{"compound": "ZnCN2", "space_group": "R-3m", "method": "PET-MAD-S 1.6+D3(BJ) (machine-learned potential)", "VRH shear modulus G [GPa]": 36.62, "Young's modulus (Voigt–Reuss–Hill average) [GPa]": 99.88, "C11 [GPa]": 155.1, "C12 [GPa]": 69.95, "C13 [GPa]": 89.35, "C33 [GPa]": 392.2}
{"compound": "GaMn₈Ti₃", "space_group": "P3m1, trigonal", "system": "substitutional Zr on the Ti site (next to 12 Mn and 4 Ti), site fraction 1/9", "method": "r²SCAN+rVV10+SOC", "DOS within ~0.4 eV of EF [states/eV per atom]": 1.039}
{"compound": "GaIn₂Hg₃Te₃I₃", "space_group": "P31m, trigonal", "method": "HSE06+D3(BJ)", "formation energy [eV/atom]": -0.47}
{"compound": "Ta₃S₂", "space_group": "I4/mmm, tetragonal", "method": "rMS-RPBEl", "remark": "doubtful", "DOS within ~0.4 eV of EF [states/eV per atom]": 0.535}
{"compound": "RuMg₂H₆", "space_group": "Fm3̄m, cubic", "method": "r2SCAN", "average volume per atom [A^3/atom]": 8.0}
{"compound": "Ga3VO7", "space_group": "R3m", "system": "Ge substituting for Ga, 1 in 9", "method": "PBEsol", "cell spin magnetic moment [μ_B]": 0.999}
{"compound": "Sc₂MgN", "space_group": "P6₃/mmc, hexagonal", "system": "(112̄0) facet, film 8.0 angstroms in thickness", "method": "PBEsol", "specific surface energy [J/m2]": 1.42}
{"compound": "AlGa₅N₆", "space_group": "Pm, monoclinic", "system": "neutral missing Ga atom (site 1 of 5), simulation box of 24 atoms", "method": "rMS-RPBEl", "cell spin magnetic moment [μ_B]": 3.001, "maximum local spin moment [μ_B]": 0.526}
{"compound": "AlZnNi₄Hf₂", "space_group": "P3̄m1, trigonal", "system": "(101̄0) facet, film 3.5 angstroms in thickness", "method": "r²SCAN+rVV10", "WF [eV]": 3.81}
{"compound": "Sc2Ge2Te5", "space_group": "R3m", "system": "Sb substituting for Te (site 4 of 5), 1 in 20", "method": "r²SCAN+rVV10", "DOS within ~0.4 eV of EF [states/eV per atom]": 0.182}
{"compound": "ordered Cd₀.₇₅Zn₀.₂₅Se₀.₆₂₅Te₀.₃₇₅", "space_group": "P3m1, trigonal", "system": "substitutional Sb on the Se site (site 2 of 5), site fraction 1/15", "method": "mBEEF", "remark": "doubtful: the moment doesn't fit the electron count, so bands are partly filled on this k-mesh", "cell spin magnetic moment [μ_B]": 0.555, "maximum local spin moment [μ_B]": 0.085}
{"compound": "AgRuScY", "space_group": "P4mm, tetragonal", "system": "(110) facet, film 4.7 angstroms in thickness", "method": "PBEsol", "WF [eV]": 3.47}